the reaction CHCHCCCH* → CHCHCCC* + H* on Ni/Si-terminated NiSi(111)
functional: rev-vdW-DF2
C-H separation at the saddle point for the dissociating bond: 1.49 Å
magnitude of the imaginary frequency at the transition state in the rigid-slab approximation: 1270 cm⁻¹
transition-state net Bader charge of the adsorbate: -3.03 e
ZPE(TS) − ZPE(reactant state): -0.15 eV

β-Si₃N₄(0001) with mixed OH (6.0 per nm²) and NH (6.0 per nm²) termination, reaction O-H* + SiMe3(NMe2) → O-SiMe3* + HNMe2 (first ligand exchange), lateral cell area of 1.50 nm²
functional: r²SCAN+rVV10
new Si-O bond length in the product: 1.66 Å

W(110) (clean surface), reaction Ta(NtBu)(NMe2)3 → Ta(NtBu)(NMe2)2* + NMe2* (Ta(NtBu)(NMe2)3 = (tert-butylimido)tris(dimethylamido)tantalum) at a full inhibitor layer of aniline (bound by aniline → C6H6N* + ½ H2; 2.0 per nm²), less one molecule per cell,, slab cell with a surface area of 1.48 nm²
functional: optB88-vdW//r²SCAN+rVV10
remark: not checked against measurements
energy change of reaction from isolated reactants to adsorbed products: -2.00 eV

H2Se adsorbed on Ru(0001), with a full layer of H in fcc hollows, coverage 0.99 per nm², intact
functional: vdW-DF2
remark: not checked against measurements
energy of adsorption, negative when adsorption is favorable: -0.20 eV

the reaction Ni(tmeda)Cl2(g) + 5/2 SiH3CH3(g) → NiSi2(s) + tmeda(g) + 1/2 SiCl4(g) + 5/2 H2(g) + 5/2 CH4(g), tmeda: tetramethylethylenediamine
functional: rev-vdW-DF2
remark: this method missed its lab check, putting depositions too far uphill
ΔE_elec of reaction: -2.98 eV
Gibbs reaction energy at 200 °C, all gases at 1 bar each: -4.63 eV
Gibbs reaction energy at 300 °C, all gases at 1 bar each: -4.96 eV
Gibbs reaction energy at 400 °C, all gases at 1 bar each: -5.29 eV

amorphous InGaZnO4 (cooled at 3 K/ps), O atom (bonded to 1 In and 2 Ga; 2.63 Å from the defect) at interstitial H (charge -1; as H on metal; nearest metals Zn at 1.6 Å, Zn at 1.7 Å, Ga at 2.7 Å, In at 2.9 Å and In at 3.3 Å)
functional: HSE06 on r²SCAN geometries
remark: such values missed their lab check; a learned potential made the glass; usually not the lowest form at this charge
¹⁷O quadrupole coupling C_Q (eQV_zz/h): 5.90 MHz

β-silicon carbide, silicon monovacancy, 3C polytype, charge +1, spin 1/2, about C2v symmetry, nucleus: C with 3 Si at 1.84 to 1.85 Å, with the most spin, mean of 2 alike
functional: HSE06
remark: a lower, rearranged state exists; the state is in doubt; may be spin-contaminated
¹³C Fermi contact term a: 97.9 MHz
dipolar part of the ¹³C hyperfine interaction, (A∥ − A_iso)/2: 56.6 MHz
N↑ − N↓ in the atom's Voronoi cell: 0.678 electrons
PAW-sphere s spin population of the atom: 0.025 electrons
l = 1 component of the spin population in the atom's PAW sphere: 0.326 electrons

tetragonal dihafnium silicide [#140], hop of a host Hf atom into an adjacent Hf vacancy, d = 3.3 Å, Δ(x, y, z) = (-0.31, 0, -0.5) in fractional coordinates
functional: PBEsol + a wind-force scattering model
remark: the same calculation in r2SCAN missed its lab check; its sign is often wrong in transition metals
wind effective charge–resistivity product K for current along the hop direction (negative if the atom is pushed with the electrons): -55 μΩ cm

OH-terminated α-cristobalite SiO₂(101) bearing 4.9 single Si–OH groups per square nanometer, surface O atom (bonded to Si, and to Hf of the adsorbate; 0.3 Å below the adsorbate-free surface's top heavy atom) beside the adsorbed product of the step Hf-O-H* + SiH(NMe2)3 → Hf-O-SiH(NMe2)2* + HNMe2 (earlier: HfCl4 binds at O-H and loses Cl as HCl, then H2O replaces the grafted group's Cl with OH, releasing HCl (three times)), areal coverage of 0.61 per square nanometer
functional: HSE06 ΔSCF on r²SCAN+rVV10 geometries
remark: its lab check passed, but had no case like this; the product may have lower forms
O 1s BE (vs. E_vac of the adsorbate-free surface, one-point calibration to experiment): 536.83 eV
O 1s core-level shift with respect to the substrate line: -1.12 eV

AlMe2Cl adsorbed on Co(0001), with a full layer of H in fcc hollows, undissociated, 1.19 molecules/nm²
functional: r²SCAN+rVV10
deformation energy of the substrate: 0.04 eV
deformation energy of the adsorbate: 0.10 eV
adsorbate-slab interaction energy, excluding deformation energies: -0.72 eV
change in nonlocal dispersion energy on adsorption: -0.40 eV

gas-phase ion-pair formation e⁻ + SiEtCl3 → SiCl3⁻ + C2H5⁺ + e⁻
functional: B2GP-PLYP-D3(BJ)//ωB97X-D3(BJ)
remark: not checked against measurements
thermodynamic energy threshold E_thr at 0 K: 9.05 eV

freestanding (11-20)-oriented film of wurtzite ZnO (P63mc, 10 cation layers thick), clean surface
functional: r²SCAN+rVV10
remark: not checked against measurements
surface formation energy (mean of both faces): 1.35 J/m2
energy difference ΔE relative to the bulk P63mc wurtzite polymorph: 245.1 meV per cation
unsigned vacuum potential jump ΔV_vac between opposite faces: 0.00 eV